Computed values

Formula, Space group, System, Theory, Remark, Result, experiment
Ni₃TeO₆, "R3, rhombohedral", "Cl_O defect (site 2 of 2), substitution level 1/24", PBEsol, not the ground state, length of lattice vector a 5.148 angstrom; unit-cell parameter c 13.83 angstrom; average bond length at the dopant site (4 nearest neighbors) 2.280 angstrom; relative variation of the volume per atom 3.164 %, -
Nb₂W₂MoS₁₀, "Cm, monoclinic", "2D sheet, 1 monolayer", r2SCAN+D3(BJ), -, cleavage energy Ecl 0.48 J m⁻², -
PtPd2, I4/mmm, "(001) surface, 17.8 Å film", PBEsol, -, DOS within ~0.2 eV of EF 2.094 states/eV per atom, -
Pt4S4TeSe3, -, sheet, HSE03, -, computed largest spacing between adjacent energy levels near the Fermi level 1.816 eV; computed E_LUMO − E_HOMO 1.816 eV, -
VCoSi, F-43m, "Pd substituting for Co, 12.5% Pd", optB86b-vdW, doubtful, M_tot per cell 0.177 μB; max. atomic spin moment ms 0.026 μB, -
ordered In₀.₂Ga₀.₈As₀.₆Sb₀.₄(010), "Cm, monoclinic", d_slab = 6.3 Å, PBEsol, -, electron affinity (EA) 4.73 eV, -
HfSnS₄, "P3̄m1, trigonal", -, r2SCAN+D3(BJ), -, length of lattice vector a 3.640 angstrom; unit-cell parameter c 11.80 angstrom, -
InGaAlAs₃(112̄0), "P3m1, trigonal", d_slab = 4.1 Å, LDA, doubtful: it includes the strain energy of another functional's geometry, E_surf 0.62 J m⁻², -
GeBiSbTe₄, "P2₁/m, monoclinic", "2D sheet, layer count 2", rev-vdW-DF2, -, ionization potential 4.87 eV, -
CoSb3, Im-3, "neutral Sb-on-Co antisite, 32-atom cell, Sb-rich", AM05, doubtful: it includes the strain energy of another functional's geometry, formation energy 3.27 eV, -
ordered BiSbS₀.₅Te₂.₅, "Pm, monoclinic", -, PBE+D3, doubtful: it includes the strain energy of another functional's geometry, formation energy -0.18 eV/atom, -
AuMnSn, "F4̄3m, cubic", "neutral V_Au defect, periodic cell with 24 atoms", PBEsol, -, DOS within ~0.4 eV of EF 0.363 states/eV per atom; spin polarisation near the Fermi level 14.59 %; max. atomic spin moment ms 3.840 μB, -
TiNbRu₂, "P4/mmm, tetragonal", -, PW91, -, DOS within ~0.2 eV of EF 0.756 states/eV per atom; average electron speed at the Fermi level 3.514 10⁵ m/s, -
FeSn₂(101), "I4/mcm, tetragonal", d_slab = 10.2 Å, LDA, not the ground state; doubtful: it includes the strain energy of another functional's geometry, E_surf 1.13 J m⁻², -
AlSb(110), -, d_slab = 4.4 Å, r2SCAN, -, avg. NN distance rNN 2.614 angstrom; slab thickness between the outermost nuclei 2.721 angstrom; separation of the closest pair of atoms 2.614 angstrom, -
LiAsF6, R-3, "neutral F interstitial, 32-atom cell, from the pure elements", LAK, doubtful: it includes the strain energy of another functional's geometry, formation energy 0.96 eV, -
Bi2InSbTe6, -, sheet, PBEsol, doubtful, ionization potential 5.06 eV, -
Mo₂Pt₃Au₃, "P4mm, tetragonal", -, r2SCAN, -, computed band gap 0.00 eV, -
alpha-quartz SiO₂, "P3₁21, trigonal", -, HSE06@PBE, -, computed band gap 7.67 eV, "band gap 9.0 eV (quartz, approximate)"
Zr2SiGeO8, C2, "neutral Zr vacancy (site 2 of 2), 24-atom cell", SCAN, -, computed largest spacing between adjacent energy levels near the Fermi level 2.726 eV; computed E_LUMO − E_HOMO 0.278 eV, -
SnSi2Ge3, I-4m2, "(100) surface, 8.1 Å film, hydrogen-capped", PBE, doubtful: it includes the strain energy of another functional's geometry, excess energy per unit surface area vs. the bulk and free H₂ molecules 0.272 J m⁻², -
ordered In₀.₅Al₀.₅N(010), "Cm, monoclinic", d_slab = 6.6 Å, BLYP+D3, -, electron affinity (EA) 3.76 eV, -
ordered Hf₀.₅Zr₀.₅SeS, -, 2D sheet, LAK, -, ionization potential 6.11 eV, -
TiTaAlC(101̄0), "P3̄m1, trigonal", d_slab = 5.3 Å, PBE, -, avg. NN distance rNN 2.268 angstrom; slab thickness between the outermost nuclei 6.031 angstrom; separation of the closest pair of atoms 2.064 angstrom, -